| compound | system | method | remark | Zr-91 spin-dipolar hyperfine constant A_dip (A∥ = A_iso + 2A_dip) [MHz] |
|---|---|---|---|---|
| monoclinic zirconium dioxide | nearest-neighbor C_O–Ge_Zr pair, charge +1, spin 1/2, on the O site with 4 Zr at a mean 2.21 Å, about C1 symmetry, nucleus: Zr with 7 O at 2.02 to 2.33 Å, 3.24 Å from the atom with the most spin | PBEsol on HSE06 geometries | this charge is never the stable one; the isotropic part lacks core polarization | -1.76 |